r2SCAN ΔSCF on r2SCAN+rVV10 geometries run on bare (110) face of InP, surface P atom (bonded to 3 In, and to C of the adsorbate; 0.3 Å below the adsorbate-free surface's top heavy atom) beside reacted InMe3 (split into C2H6In (on In and P) and CH3 (on P)), adsorption density 0.68 nm⁻² (remark: its lab check passed, but had no case like this; other products may be lower) finished: core-level P 2p3/2 binding energy (from the vacuum level of the adsorbate-free surface, calibrated to one measured line) = 133.87 eV, core-level P 2p3/2 binding-energy shift (relative to the substrate's own line) = 0.55 eV, initial-state part of the P 2p3/2 shift (relative to the substrate's own line) = 0.18 eV, final-state (screening) part of the P 2p3/2 shift (relative to the substrate's own line) = 0.37 eV
PBEsol ΔSCF on r2SCAN+rVV10 geometries run on adsorbate-free cubic-phase TaN(100) with structural distortion, P atom (bonded to N and 2 Ta of the surface) of reacted PCl3 (split into P (on N and Ta) and 3 × Cl (on Ta)), adsorption density 0.65 nm⁻² (remark: its lab check passed, but had no case like this; the thin slab distorts; the surface is metastable, as it has a lower form; the slab is probably too thin, so it may be 0.4 eV off; other products may be lower) finished: core-level P 2p3/2 binding energy (from the Fermi level, calibrated to one measured line) = 129.13 eV
r2SCAN ΔSCF on r2SCAN+rVV10 geometries run on Ir(111) (clean surface), P atom (bonded to 3 Cl, and to Ir of the surface) of intact adsorbed PCl3, adsorption density 0.98 nm⁻² (remark: its lab check passed, but had no case like this; at best metastable, as a reacted form is lower) finished: core-level P 2p3/2 binding energy (from the Fermi level, calibrated to one measured line) = 132.41 eV